DFT (r2SCAN) gives Ru<sub>2</sub>MoV<sub>5</sub> in I4/mmm, tetragonal an electrons per atom (filled shells, V 3d) of 3.9, a band centre from the Fermi level (filled shells, V 3d) of -2.05 eV, an electrons per atom (filled shells, Mo 4d) of 5.4, a band centre from the Fermi level (filled shells, Mo 4d) of -2.57 eV, an electrons per atom (filled shells, Ru 4d) of 7.3 and a band centre from the Fermi level (filled shells, Ru 4d) of -3.36 eV.
DFT (r2SCAN) predicts that Ti2VCu in P4/mmm has a colour CIELAB (L*) of 76, a colour CIELAB (a*) of -2, a colour CIELAB (b*) of 5 and a colour CIELAB (C*) of 5.
DFT (r2SCAN) predicts that SnMgSr<sub>2</sub>O<sub>5</sub> in Cmc2<sub>1</sub>, orthorhombic has a volume of 13.8 Å³/atom.
r2SCAN+rVV10 gives SrSbAs in Cmm2, orthorhombic a mean Bader charge (Sr) of 1.41 e, a mean Bader charge (Sb) of -0.55 e and a mean Bader charge (As) of -0.86 e.